Simulation summary

SiMe3Cl adsorbed on hydroxylated monoclinic ZrO2(-111), with 4.5 bridging OH per nm², coverage 0.75 per nm², reacted: split into SiC3H9 (on O) and Cl (on Zr), 1 Si-Cl bond opened by r2SCAN+rVV10 (remark: not checked against measurements; other products may be lower) => reactive adsorption energy from the gas (negative if exothermic) -1.93 eV
F2 on low-cristobalite SiO2(101) with OSiMe3 and OH densities of 2.4 and 2.4 per nm², respectively, coverage 0.61 per nm², reacted: split into F (on Si) and CH3F (with CH3 from the surface, unbound), 1 F-F bond opened by RPBE-D3//r2SCAN+rVV10 (remark: not checked against measurements; one of several forms of this termination; other products may be lower) => reactive adsorption energy from the gas (negative if exothermic) -6.17 eV
ZrCl4/β-Ga2O3(010) (clean surface), coverage 0.73 per nm², reacted: split into ZrCl3 (on Ga and O) and Cl (on Ga), 1 Zr-Cl bond opened by HSE06-D3//r2SCAN+rVV10 (remark: not checked against measurements; the surface is metastable, as it has a lower form; other products may be lower) => reactive adsorption energy from the gas (negative if exothermic) -4.71 eV
H2Se adsorbed on bare W(110), coverage 0.88 per nm², reacted: split into Se (on W) and 2 × H (on W), 2 Se-H bonds opened by r2SCAN+rVV10 (remark: this method missed its lab check; other products may be lower) => reactive adsorption energy from the gas (negative if exothermic) -5.45 eV
SiMe3(NHSiMe3) adsorbed on bare monoclinic HfO2(-111), coverage 0.76 per nm², reacted: split into SiC3H9 (on O) and SiC3H10N (on Hf), 1 Si-N bond opened by RPBE-D3//r2SCAN+rVV10 (remark: not checked against measurements; other products may be lower) => reactive adsorption energy from the gas (negative if exothermic) -2.01 eV
AsH3 on the bare Ta-terminated θ-TaN(0001) surface, coverage 1.12 per nm², reacted: split into AsH (on Ta) and 2 × H (on Ta), 2 As-H bonds opened by vdW-DF2 (remark: the same calculation in r2SCAN+rVV10 missed its lab check; the surface is metastable, as it has a lower form) => reactive adsorption energy from the gas (negative if exothermic) -4.57 eV
SiCl4 on GaN(0001) with the top Ga atoms 75% OH- and 25% H2O-covered, coverage 0.95 per nm², reacted: split into SiOCl3 (with O from the surface, unbound) and Cl (on Ga), 1 Si-Cl bond opened by RPBE-D3//r2SCAN+rVV10 (remark: not checked against measurements; the slab has an unscreened polarization field; the surface is metastable, as it has a lower form; other products may be lower) => reactive adsorption energy from the gas (negative if exothermic) -1.44 eV
atomic O adsorbed on Ge(110), with one H on each top Ge atom, coverage 0.74 per nm², reacted: OH (with H from the surface, on Ge) by ωB97M-V//r2SCAN+rVV10 (remark: not checked against measurements; other products may be lower) => reactive adsorption energy from the gas (negative if exothermic) -5.30 eV
RuCp2 adsorbed on bare Ru(0001), coverage 0.99 per nm², reacted: split into RuC10H9 (on Ru) and H (on Ru), 2 Ru-C and 1 C-H bonds opened by r2SCAN+rVV10 (remark: this method missed its lab check; other products may be lower) => reactive adsorption energy from the gas (negative if exothermic) -2.63 eV
H2 on the bare iridium (111) surface, coverage 0.98 per nm², reacted: split into 2 × H (on Ir), 1 H-H bond opened by vdW-DF2 (remark: the same calculation in r2SCAN+rVV10 missed its lab check; other products may be lower) => reactive adsorption energy from the gas (negative if exothermic) -0.14 eV
acetic acid adsorbed on Si(110), with one H on each top Si atom, coverage 0.80 per nm², reacted: C2H5O2 (with H from the surface, on Si) by RPBE-D3//r2SCAN+rVV10 (remark: not checked against measurements; other products may be lower) => reactive adsorption energy from the gas (negative if exothermic) -0.74 eV
SiHCl3 adsorbed on a bare Si0.5Ge0.5(100) slab, p(2×2), dimers buckled, coverage 0.82 per nm², reacted: split into SiHCl2 (on Ge) and Cl (on Si), 1 Si-Cl bond opened by HSE06-D3//r2SCAN+rVV10 (remark: the same calculation in r2SCAN+rVV10 missed its lab check; one random arrangement of the alloy; other products may be lower) => reactive adsorption energy from the gas (negative if exothermic) -2.34 eV
ZrCp(NMe2)3 adsorbed on hydroxylated wurtzite ZnO(10-10), with 3.0 terminal OH, 3.0 bridging OH and 3.0 H2O per nm², coverage 0.75 per nm², reacted: ZrC11H24N3 (with H from the surface, on O) by rev-vdW-DF2//r2SCAN+rVV10 (remark: not checked against measurements; other products may be lower) => reactive adsorption energy from the gas (negative if exothermic) -1.29 eV
Ge2H6 on the bare copper (111) surface, coverage 1.14 per nm², reacted: split into Ge2H5 (on Cu) and H (on Cu), 1 Ge-H bond opened by rev-vdW-DF2 (remark: the same calculation in r2SCAN+rVV10 missed its lab check; other products may be lower) => reactive adsorption energy from the gas (negative if exothermic) -1.13 eV
CF2/OH:4H-SiC(0001), with each top-layer Si bonded to a single OH, coverage 1.02 per nm², reacted: CHF2 (with H from the surface, on O) by HSE06-D3//r2SCAN+rVV10 (remark: not checked against measurements; an idealized termination; other products may be lower) => reactive adsorption energy from the gas (negative if exothermic) -2.56 eV
SiH2 adsorbed on bare α-Al2O3(0001), coverage 0.73 per nm², reacted: split into Si (on O) and 2 × H (on Al), 2 Si-H bonds opened by rev-vdW-DF2//r2SCAN+rVV10 (remark: not checked against measurements; other products may be lower) => reactive adsorption energy from the gas (negative if exothermic) -3.47 eV
MoF6 on the bare molybdenum (110) surface, coverage 0.89 per nm², reacted: split into MoF4 (on Mo) and 2 × F (on Mo), 2 Mo-F bonds opened by vdW-DF2 (remark: the same calculation in r2SCAN+rVV10 missed its lab check; other products may be lower) => reactive adsorption energy from the gas (negative if exothermic) -5.05 eV
BuSH adsorbed on bare Co(0001), coverage 1.19 per nm², reacted: split into C4H9S (on Co) and H (on Co), 1 S-H bond opened by vdW-DF2 (remark: the same calculation in r2SCAN+rVV10 missed its lab check; other products may be lower) => reactive adsorption energy from the gas (negative if exothermic) -1.48 eV
GaMe3 adsorbed on amorphous InGaZnO4 with 6.9 OH per nm², coverage 0.86 per nm², reacted: split into GaC2H6 (on O) and CH3 (on Ga), 1 Ga-C bond opened by RPBE-D3//r2SCAN+rVV10 (remark: not checked against measurements; one small patch, and a learned potential made the glass; the surface is metastable, as it has a lower form; other products may be lower) => reactive adsorption energy from the gas (negative if exothermic) -2.01 eV
SiMe3Cl adsorbed on bare RuO2(110), coverage 0.85 per nm², reacted: split into SiC3H9 (on O) and Cl (on Ru), 1 Si-Cl bond opened by rev-vdW-DF2 (remark: the same calculation in r2SCAN+rVV10 missed its lab check; other products may be lower) => reactive adsorption energy from the gas (negative if exothermic) -2.35 eV
SiH3(NMe2) adsorbed on bare Ni(111), coverage 1.20 per nm², reacted: split into SiC2H8N (on Ni) and H (on Ni), 1 Si-H bond opened by r2SCAN+rVV10 (remark: this method missed its lab check) => reactive adsorption energy from the gas (negative if exothermic) -2.94 eV
dicobalt hexacarbonyl tert-butylacetylene adsorbed on bare Rh(111), coverage 1.01 per nm², reacted: split into Co2C10H10O4 (on Rh) and 2 × CO (on Rh), 1 C-H and 2 Co-C bonds opened and 1 Co-H bond formed by rev-vdW-DF2 (remark: the same calculation in r2SCAN+rVV10 missed its lab check; other products may be lower) => reactive adsorption energy from the gas (negative if exothermic) -6.67 eV
Ta(NMe2)5 adsorbed on hydroxylated anatase TiO2(001), with 4.7 terminal OH per nm², coverage 0.78 per nm², reacted: TaC10H31N5 (with H from the surface, on O) by HSE06-D3//r2SCAN+rVV10 (remark: not checked against measurements; the real surface's reconstruction is left out; other products may be lower) => reactive adsorption energy from the gas (negative if exothermic) -1.99 eV
Hf(OtBu)4 adsorbed on TiN(111), with a full layer of O in the places of the next N, and H on one O in three, coverage 0.62 per nm², reacted: HfC16H38O4 (with H2 from the surface, on O) by vdW-DF2 (remark: not checked against measurements; an idealized termination; other products may be lower) => reactive adsorption energy from the gas (negative if exothermic) -1.70 eV
ZrCl4 on the clean bixbyite In2O3(111) surface, coverage 0.56 per nm², reacted: split into ZrCl3 (on In and O) and Cl (on In), 1 Zr-Cl bond opened by rev-vdW-DF2//r2SCAN+rVV10 (remark: not checked against measurements; other products may be lower) => reactive adsorption energy from the gas (negative if exothermic) -2.91 eV